Simulation summary

Compound, Space group, Case, Functional, Result
W3MoS4O4, Pm, -2% uniaxial strain along [100], HSE06+D3(BJ), computed direct band gap 1.852 eV
Rb2Na2SeTe, P4mm, on the lattice of K2Na2SeTe, PBEsol, static dielectric constant κ 7.7